Simulation summary

crystal; symmetry; system; theory; remark; result
3C-silicon carbide; -; W dopant on a Si site, neutral defect with 2 unpaired electrons, concentration 1 × 10²⁰ cm⁻³; HSE06 (partly with r2SCAN force constants) + T-matrix and Boltzmann transport; "the same calculation in r2SCAN missed its lab check; leaves out scattering by the defect's spin or reorientation; from a small supercell, whose images affect the defect strongly"; "lattice thermal conductivity at room temperature with defect scattering from the mass difference only 181 W/(m K); phonon thermal conductivity at room temperature with defect-induced force-constant changes but no mass difference 318 W/(m K)"
sphalerite zinc telluride; -; B dopant on a Zn site, N_defect = 1e20 cm^-3, charge state +1, free-carrier scattering omitted; HSE06 (partly with r2SCAN force constants) + T-matrix and Boltzmann transport; "the same calculation in r2SCAN missed its lab check on dopants that give free carriers; the defect's scattering is probably a little low"; phonon thermal conductivity at room temperature with defect-induced force-constant changes but no mass difference 14.2 W/(m K)
ZnInGaO4; R3m; Ir on Zn's site, ordered model, charge +3, no free-carrier scattering, 1e20 defects/cm³, averaged over directions; r2SCAN + T-matrix and Boltzmann transport; "this method missed its lab check on dopants that give free carriers; the defect's scattering is probably a little low; the real, disordered material conducts heat much less well"; "lattice thermal conductivity (T = 300 K, boundary mean free path Λ_b = 20 nm) 4.23 W/(m K); lattice thermal conductivity (T = 300 K, boundary mean free path Λ_b = 100 nm) 6.53 W/(m K); lattice thermal conductivity (T = 300 K, boundary mean free path Λ_b = 1000 nm) 10.6 W/(m K)"
AlSb; F-43m; Fe on Al's site, neutral, 5 unpaired electrons, 1e20 defects/cm³; PBEsol (partly with r2SCAN force constants) + T-matrix and Boltzmann transport; "the same calculation in r2SCAN missed its lab check; leaves out scattering by the defect's spin or reorientation"; "lattice thermal conductivity at room temperature with defect scattering from the mass difference only 37.6 W/(m K); phonon thermal conductivity at room temperature with defect-induced force-constant changes but no mass difference 29.1 W/(m K)"
β-gallium oxide; C2/m, no. 12; Na dopant on a Ga site, neutral defects on octahedrally coordinated Ga sites at 1×10²⁰ cm⁻³, orientation-averaged; HSE06 (partly with r2SCAN force constants) + T-matrix and Boltzmann transport; "the same calculation in r2SCAN missed its lab check; rough, as an atom is too loosely held to be harmonic"; "lattice thermal conductivity at room temperature with defect scattering from the mass difference only 15.8 W/(m K); phonon thermal conductivity at room temperature with defect-induced force-constant changes but no mass difference 9.75 W/(m K)"